{"formula": "monoclinic ZrO2", "sg": "P21/c", "case": "Ga on Zr's site next to interstitial F, charge -1, spin 1/2, about C1 symmetry, nucleus: Zr with 7 O at 2.09 to 2.29 Å and 1 F at 2.15 Å, 2.22 Å from the atom with the most spin", "xc": "PBEsol on HSE06 geometries", "remark": "this charge is never the stable one; the isotropic part lacks core polarization", "Zr-91 spin-dipolar hyperfine constant A_dip (A∥ = A_iso + 2A_dip) [MHz]": 0.55}
{"formula": "ordered Hf0.5Zr0.5O2", "sg": "Pc, No. 7", "case": "v_O-Sr_Hf pair, polar orthorhombic phase, Hf and Zr in alternate (001) planes, charge +1, spin 1/2, on the O site with 2 Hf and 1 Zr at a mean 2.11 Å, about C1 symmetry, nucleus: Zr with 7 O at 2.07 to 2.26 Å, 2.07 Å from the atom with the most spin", "xc": "DD-PBE0 on HSE06 geometries", "remark": "this charge is never the stable one; the isotropic part lacks core polarization", "Zr-91 spin-dipolar hyperfine constant A_dip (A∥ = A_iso + 2A_dip) [MHz]": -0.74}